| formula | symmetry | system | theory | remark | result |
|---|---|---|---|---|---|
| MgLaSc₂Pd₄ | R-3m | (11-20) face, d_slab = 11.4 Å | PET-OMAD-S (machine-learned potential) | - | surface energy 1.15 J/m² |
| ZrPbO4 | I41md | (110) surface, 9.8 Å film | HSE06 hybrid DFT | - | electron affinity 5.97 eV |
| MgTiAu4 | - | (010) film, about 9 Å thick ({001} on the underlying tetragonal axes), with Hg for the outermost Au | WC | - | work function 3.03 eV |
| CsRbIn₂O₂ | Cm | neutral In-site vacancy (site 2 of 2), 36-atom simulation cell, with respect to the elemental phases | GGA-PBEsol | - | formation energy 1.24 eV |
| Mn2Ga5 | P4/mbm | (100) surface, 13.0 Å film | HSE06 hybrid DFT | - | density of states within about 0.2 eV of the Fermi level 0.358 states/eV per atom; spin polarisation near the Fermi level -19.34 %; largest spin moment on one atom 4.054 μB |
| Pb₆S₂SeTe₃ | C2/m | (010) face, d_slab = 6.6 Å | HSE06 hybrid DFT | - | calculated band gap 0.23 eV |
| ScVFe₄ | F-43m | Lu atom occupying a Sc lattice site, 1/4 substitution | mBEEF | doubtful | density of states within about 0.4 eV of the Fermi level 0.761 states/eV per atom; spin polarisation near the Fermi level -44.45 %; net spin moment of the cell 24.58 μB; largest spin moment on one atom 2.514 μB |
| ScZr₂P | Cmcm | (001) face, d_slab = 12.5 Å | r2SCAN meta-GGA | - | surface energy 2.12 J/m² |
| MoRuGe₄ | P2₁/m | - | PET-OMAD-S (machine-learned potential) | - | volume 15.3 Å³ per atom |
| Ca₂TiRh₄As₃ | P-4m2 | neutral Rh antisite on the As site (5-fold site), 30-atom supercell | r2SCAN+SOC | - | density of states within about 0.4 eV of the Fermi level 0.552 states/eV per atom |
| La8Ag2Al | C2/m | (110) surface, 4.9 Å film | HSE06 hybrid DFT | - | calculated band gap 0.00 eV |
| Y₃ScAg₂ | P4/mmm | - | r2SCAN+D3(BJ)-ATM | - | calculated band gap 0.00 eV |
| Ga₄PAs₃ | P-4m2 | N atom occupying a P lattice site, 1/4 substitution | r2SCAN meta-GGA | - | substitution energy 1.41 eV |
| Zr3IrN | Cmcm | - | vdW-DF-cx | - | density of states within about 0.4 eV of the Fermi level 0.617 states/eV per atom |
| MgO₂ | Pa-3 | Au atom occupying a Mg lattice site, 1/16 substitution | r2SCAN+rVV10 | - | substitution energy 8.25 eV |
| Pd₄AgSn | C2/m | (100) face, d_slab = 8.4 Å | HSE06 hybrid DFT | - | density of states within about 0.2 eV of the Fermi level 0.298 states/eV per atom |